Calculations on Be on C's site next to interstitial C in C [Fd-3m] (charge -1, spin 1/2, about C1 symmetry, nucleus: C with 3 C at 1.25 to 1.45 Å and 1 Be at 1.82 Å, part of the defect, 1.25 Å from the atom with the most spin) with r2SCAN on HSE06 geometries (remark: this charge is never the stable one; in a test radical the isotropic part was over 25% off the all-electron value) yield a carbon-13 contact hyperfine coupling of -33.4 MHz and a b(¹³C) (where A∥ = a + 2b) of -6.78 MHz.
With r2SCAN on HSE06 geometries, we obtain for carbon-site boron complexed with silicon-site phosphorus (B_C–P_Si) in 4H-carborundum (4H polytype, charge +1, spin 1/2, on the quasi-cubic site of C and the quasi-cubic site of Si, about C1 symmetry, nucleus: C with 4 Si at 1.89 to 1.91 Å, 3.07 Å from the atom with the most spin, mean of 2 alike) (remark: in a test radical the isotropic part was over 25% off the all-electron value) a carbon-13 contact hyperfine coupling of 21.1 MHz and a b(¹³C) (where A∥ = a + 2b) of 10.8 MHz.